Computed values

PBE predicts that Hf$_{3}$TiS$_{8}$ (P$\bar{3}$m1) (remark: doubtful: it includes the strain energy of another functional's geometry) has a mixing energy relative to HfS$_{2}$ and TiS$_{2}$ in the P$\bar{3}$m1 structure of 11.99 meV/atom.